At the PET-OMAD-S (machine-learned potential) level, VGaC₂ (space group Cm) (+1.5% biaxial strain in the (001) plane) shows an atomic volume of 12.0 Å^3/atom.